Simulation summary

Zr2O (space group Pnnm) was studied in r²SCAN, where its mean Bader basin volume (Zr) equals 18.6 Å³ and its mean Bader basin volume (O) equals 10.5 Å³.

LiThPt2Ga2 (space group P-3m1) was studied in r²SCAN, where its mean Bader basin volume (Li) equals 3.3 Å³, its mean Bader basin volume (Th) equals 21.8 Å³, its mean Bader basin volume (Pt) equals 27.0 Å³ and its mean Bader basin volume (Ga) equals 15.6 Å³.